| Crystal | Case | Functional | e²qQ/h of ⁷³Ge [MHz] | N↑ − N↓ in the atom's Voronoi cell [electrons] |
|---|---|---|---|---|
| tetragonal germanium oxide | point defect Pt_Ge, charge +1, spin 1/2, about D2h symmetry, nucleus: Ge with 6 O at 1.87 to 1.93 Å, 3.47 Å from the atom with the most spin, mean of 4 alike | PBEsol on HSE06 geometries | 16.9 | -0.001 |